DFT results

| crystal | system | theory | remark | result |
|---|---|---|---|---|
| surface reaction TiCl₄* + AlCl₃* → AlCl₄* + TiCl₃* on the Al-terminated γ-TiAl(110) surface | - | RPBE//rev-vdW-DF2 | this method puts whole depositions too far uphill; may include the slab's own magnetism | reaction energy (each species adsorbed separately) 0.68 eV |
| Si₅₂N₅₆H₁₆ model of Si-rich a-SiN:H with 13% hydrogen content | reaction Si-N + NH3 → Si-NH2 + H-N of one molecule with one Si-N bond, scission of a representative 1.75 Å bond, with 4 N around the attacked silicon and 3 Si around the leaving nitrogen, whose other bonds lie 118° and 127° from it | rev-vdW-DF2 on r2SCAN+rVV10 geometries | the same calculation in r2SCAN+rVV10 missed its lab check on reaction energies; the glass is a bond-switching model; the attacked bond doesn't fully break | reaction energy (from the free gas and the empty glass, negative if favourable) 1.67 eV |
| amorphous HfO₂ surface with an OH density of 6.7 nm⁻² | reaction [C2F3O2]* + HfCp(NMe2)3 → NMe2* + [C2F3O2]Hf(C5H5)(NMe2)2* (HfCp(NMe2)3 = (cyclopentadienyl)tris(dimethylamido)hafnium) at a full inhibitor layer of CF3COOH (bound by CF3COOH + OH* → C2O2F3* + H2O; 4.2 per nm²), 1.19 nm² surface unit cell | optB88-vdW//r2SCAN+rVV10 | not checked against measurements; one patch of a glass that a learned potential made | reaction energy (from the separated reactants to the adsorbed products) -0.61 eV |
| (011̄2) face of α-AlF₃ after addition of one AlF₃ formula unit | ligand transfer F* + BCl3 → Cl* + BFCl2, which hands Cl to the added Al atom (originally bonded to 5 F; already with 2 Cl in place of as many F), surface unit cell of 1.92 nm² | HSE06-D3(BJ)//r2SCAN+rVV10 | not checked against measurements; a state may be metastable | reaction energy (from the separated reactants to the separated products, in the surface's lowest form found) -0.22 eV |
| amorphous TiO₂ surface with an OH density of 4.1 nm⁻² | reaction [C4H10O3P]H* + Hf(NMe2)4 → [C4H10O3P]Hf(NMe2)3* + HNMe2 (Hf(NMe2)4 = tetrakis(dimethylamido)hafnium) at a full inhibitor layer of butylphosphonic acid (bound by BuPO3H2 + OH* → PC4H10O3* + H2O; 3.4 per nm²), 1.46 nm² surface unit cell | r2SCAN+rVV10 | not checked against measurements; one patch of a glass that a learned potential made | reaction energy (from the separated reactants to the adsorbed products) -2.05 eV |
| Al(C₂H₅)F₂* dissociation into AlF₂* and C₂H₅* on the Al/Co-terminated CoAl(110) surface | - | rev-vdW-DF2 | this method puts whole depositions too far uphill | reaction energy (each species adsorbed separately) -0.23 eV |
| O-precovered Mo(110) (θ = 0.5 ML, threefold hollows, 2×1 structure) | reaction SiMe3(NMe2) → SiMe3* + NMe2* (SiMe3(NMe2) = (dimethylamino)trimethylsilane), 1.12 nm² surface unit cell | optB88-vdW//r2SCAN+rVV10 | not checked against measurements | reaction energy (from the separated reactants to the adsorbed products) -1.60 eV |
| non-crystalline SiO₂ carrying 4.1 Si-CH₃ moieties per nm² | etch step (*O)3Si(CH3) + HF(g) + NH3(g) → (*O)2SiF(CH3) + *OH + NH3(g) (HF breaking the Si-O back bond, with NH3 as the proton's relay), four-coordinate Si site, Si-O = 1.62/1.64/1.67 Å and Si-C = 1.85 Å in the initial state, 1.62 Å bond dissociates, 1.45 nm² periodic cell | HSE06-D3(BJ)//r2SCAN+rVV10 with a ωB97M-V cluster correction | not checked against measurements; may include the release of crowding strain; one patch of a glass that a learned potential made; one site of one small amorphous model | reaction energy (from the separated reactants to the separated products) -0.11 eV; reaction energy (from the separated reactants to the adsorbed products, before desorption) -0.59 eV |
| carbon-doped oxide (SiCOH) with two CH3 for every three Si (amorphous Si₂₇C₁₈O₄₅H₅₄ model) | reaction Si-O + HCl → Si-Cl + H-O of one molecule with one Si-O bond, attack at the Si of one SiO4 unit, 1.62 Å bond taken as typical, leaving O shared by 2 Si with a bridging angle of 139° | PBE0-D3(BJ) on r2SCAN+rVV10 geometries | the same calculation in r2SCAN+rVV10 missed its lab check on reaction energies; the glass is a bond-switching model | reaction energy (from the free gas and the empty glass, negative if favourable) 0.32 eV |
| CHCHCHC(C)CH(ads) → CHCHCH(ads) + CHCC(ads) on δ-Ni₂Si(100) with Ni termination, axes b < a < c | - | RPBE//rev-vdW-DF2 | not checked against measurements | reaction energy (each species adsorbed separately) 0.34 eV |
| bare Pt(111) | reaction BuSH → SBu* + H* (by S-H scission; BuSH = butanethiol), 1.07 nm² cell | RPBE//r2SCAN+rVV10 | not checked against measurements; its electronic state is in doubt | reaction energy (from the separated reactants to the adsorbed products) -0.80 eV |
| dissociation of adsorbed SiHCH₃ into SiCH₃* and H* on Si-terminated t-WSi₂(112) (tetragonal) | - | rev-vdW-DF2 | not checked against measurements | reaction energy (each species adsorbed separately) -0.24 eV |
| CH₂NC(ads) → CHNC(ads) + H(ads) on the Ru(0001) surface | - | RPBE//rev-vdW-DF2 | not checked against measurements | reaction energy (each species adsorbed separately) 0.12 eV |
| clean Cu(111) | reaction [C4H10N]* + Hf(NMe2)4 → NMe2* + [C4H10N]Hf(NMe2)3 (Hf(NMe2)4 = tetrakis(dimethylamido)hafnium) at a full inhibitor layer of butylamine (bound by BuNH2 → C4H10N* + ½ H2; 6.1 per nm²), less one molecule per cell,, 1.48 nm² surface unit cell | r2SCAN+rVV10 | not checked against measurements | reaction energy (from the separated reactants to the adsorbed products) 0.71 eV; reaction energy (from the separated reactants to the separated products) 0.40 eV |
| surface reaction Al(C₂H₅)₃(ads) + IrF₆(ads) → Al(C₂H₅)₃F(ads) + IrF₅(ads) on Al/Ir-terminated IrAl(110) | - | optB88-vdW//rev-vdW-DF2 | this method puts whole depositions too far uphill; a bond is so stretched that an adsorbate may be little more than its pieces; the surface itself rearranges | reaction energy (each species adsorbed separately) -2.55 eV |
| amorphous Al₂O₃ surface with an OH density of 7.2 nm⁻² | reaction MoCl5 → MoCl4* + Cl* at a full inhibitor layer of hexafluoroacetylacetone (enol) (bound by Hhfac + OH* → C5HO2F6* + H2O; 2.7 per nm²), less one molecule per cell,, 1.11 nm² surface unit cell | optB88-vdW//r2SCAN+rVV10 | not checked against measurements; in the adsorbed product the ligand only bridges to the surface; one patch of a glass that a learned potential made; the slab has a lower form | reaction energy (from the separated reactants to the adsorbed products) -0.52 eV |
| the reaction TiCpCl2* → TiCl2* + (Cp)* on Si-terminated C54-TiSi2(111) | - | rev-vdW-DF2 | this method puts whole depositions too far uphill; the surface itself rearranges | reaction energy (each species adsorbed separately) 0.46 eV |
| CN_ads → C_ads + N_ads on Rh(111) (C precoverage = 4.0 nm⁻²) | 1.01 nm² surface supercell | optB88-vdW//rev-vdW-DF2 | not checked against measurements; the layer rearranges into a higher form than its reference, and a lower one may exist | reaction energy (each species adsorbed separately) 0.33 eV |
| SiHCl₃(ads) → SiCl₃(ads) + H(ads) on the Ni(111) surface | - | rev-vdW-DF2 | not checked against measurements | reaction energy (each species adsorbed separately) -1.49 eV |
| CH₃N(a) → CH₂N(a) + H(a) on RhAl(110)-Al/Rh | - | r2SCAN+rVV10//rev-vdW-DF2 | not checked against measurements | reaction energy (each species adsorbed separately) -0.07 eV |
| TaI* + NH* formation from Ta(NH)I* on the (101̄1) plane of ε-TaN with a terminating N layer | - | rev-vdW-DF2 | this method puts whole depositions too far uphill | reaction energy (each species adsorbed separately) 0.31 eV |
| SiHCH₃(ads) → SiCH₃(ads) + H(ads) on the W(110) surface | - | RPBE//rev-vdW-DF2 | not checked against measurements | reaction energy (each species adsorbed separately) -0.43 eV |
| the reaction MoO2Br2* + H* → MoO2Br* + HBr* on Si-terminated Mo3Si(110) | - | r2SCAN+rVV10//rev-vdW-DF2 | this method puts whole depositions too far uphill | reaction energy (each species adsorbed separately) 1.11 eV |
| amorphous SiO2 with one OH group to six Si (modelled as Si36O75H6) | reaction Si-O + H2 → Si-H + H-O of one molecule with one Si-O bond, at one 1.62 Å bond picked as typical, with the attacked Si bonded to 4 O, and the leaving O to 2 Si at an angle of 131° to the bond | PBE0-D3(BJ) on r2SCAN+rVV10 geometries | the same calculation in r2SCAN+rVV10 missed its lab check on reaction energies; the glass is a bond-switching model | reaction energy (from the free gas and the empty glass, negative if favourable) 1.29 eV |
| surface decomposition of AlH(CH₃)I* to Al(CH₃)I* + H* on the Al termination of Al₃Ta(110) | - | RPBE//rev-vdW-DF2 | this method puts whole depositions too far uphill | reaction energy (each species adsorbed separately) 0.61 eV |
| clean Si(001)-(2×1) with a top layer of Ge | reaction In (second layer) + Ge (top layer) → In (top layer) + Ge (second layer) (direct exchange between the top two layers; the two bonded atoms swap places directly, with no adatom or vacancy to help), surface cell area 2.36 nm² | rev-vdW-DF2//r2SCAN+rVV10 | not checked against measurements | reaction energy -0.65 eV |
| the reaction C2H4* → CH2CH* + H* on Ir(111) precovered with 3.9 CH3C per nm² | 1.03 nm² cell | RPBE//rev-vdW-DF2 | not checked against measurements | reaction energy (each species adsorbed separately) -0.02 eV |
| CH₃CH(CH₂)CH₃ transfer from adsorbed Al(CH₃CH(CH₂)CH₃)3 to the Al/Sc-terminated Al₃Sc(111) surface to leave adsorbed Al(CH₃CH(CH₂)CH₃)2 | - | r2SCAN+rVV10//rev-vdW-DF2 | this method puts whole depositions too far uphill | reaction energy (each species adsorbed separately) -0.48 eV |
| the reaction SiBrI3* → SiBrI2* + I* on Si-terminated hexagonal MoSi2(10-11) | - | RPBE//rev-vdW-DF2 | not checked against measurements; the surface itself rearranges | reaction energy (each species adsorbed separately) -0.82 eV |
| Si(001) surface with a 2×1 surface unit cell and H termination | reaction BH3(g) + H* → BH2* + H2(g) (exchange with a surface group; the two bonds swap partners) at a surface Si atom, surface cell area 2.36 nm² | rev-vdW-DF2//r2SCAN+rVV10 | not checked against measurements; other bonds change too | reaction energy (from the separated reactants to the separated products) -0.24 eV |
| organosilicate glass (SiCOH) with CH3/Si = 1 (Si₂₂C₂₂O₃₃H₆₆ model) | reaction Si-O + HBr → Si-Br + H-O of one molecule with one Si-O bond, at one 1.64 Å bond picked for a low transition state, with the attacked Si bonded to O at 1.62, O at 1.64, O at 1.65 and C at 1.84 Å, and the leaving O to 2 Si at an angle of 127° to the bond | r2SCAN+rVV10 | this method missed its lab check on reaction energies; the glass is a bond-switching model | reaction energy (from the free gas and the empty glass, negative if favourable) 0.14 eV |
| the reaction CH2C* → CHC* + H* on Al-terminated RuAl(100) | - | RPBE//rev-vdW-DF2 | not checked against measurements | reaction energy (each species adsorbed separately) 0.11 eV |